Simulation summary

With r2SCAN+rVV10, we obtain for a Sb_Te center (site 3 of 7) in ordered MoSe0.25Te1.75 (P3m1) (1 in 21) a substitution energy of 1.19 eV.
Experiment gives HfO2 (phase not stated) an electron affinity of 2.5 eV. Calculations on HfO2(1 0 0) surface (Pca2_1) (10.5 Å film) with HSE06 yield an electron affinity χ of 2.52 eV.
With PBEsol, we obtain for CaGa2C2(1 1 0) surface (P2/m) (10.2 Å film) a density of states within about 0.2 eV of the Fermi energy of 0.236 states/eV per atom.
Calculations on the (010) surface of Pb3Sn2S5 (C2/m) (5.8 Å film) with r²SCAN yield an average nearest-neighbor distance ⟨dNN⟩ of 2.603 Å, a slab thickness between the outermost nuclei of 2.921 Å and a smallest interatomic separation of 2.540 Å.
With PBEsol, we obtain for SnGe3Si8 (P3m1) a lattice parameter a of 3.930 Å and a unit cell dimension c of 19.54 Å.
Calculations on K2NaAlAs2(0 1 0) surface (Ibam) (15.1 Å film) with PBE yield an electron affinity χ of 1.27 eV.
With PBE, we obtain for Pb2CGe(11-20) surface (R3m) (6.2 Å film) an average nearest-neighbor distance ⟨dNN⟩ of 2.188 Å, a slab thickness between the outermost nuclei of 5.414 Å and a smallest interatomic separation of 1.283 Å.
With PBEsol, we obtain for beta-BaZn2As2(1 0 1) surface (I4/mmm) (11.7 Å film) an ionisation energy of 4.45 eV.
Calculations on Sn2GeSTe2 (P3m1) with PBE yield a lattice parameter a of 4.286 Å and a unit cell dimension c of 10.95 Å.
With WC, we obtain for orthorhombic PtSi (Pnma) a density of states within about 0.2 eV of the Fermi energy of 0.244 states/eV per atom.
With PBEsol, we obtain for a Fe_Cr center in calcite-type CrBO3 (1 in 8) a substitution energy of 2.32 eV.
Calculations on a V_Hf (q = 0) center in HfCoSi (Imm2) (under -0.75% of biaxial strain in the (110) plane (on the ordered crystal's own axes), 24-atom cell) with PBEsol yield a density of states within about 0.4 eV of the Fermi energy of 0.710 states/eV per atom, a total magnetization of the cell of 0.001 μB and a maximum local spin moment of 0.001 μB.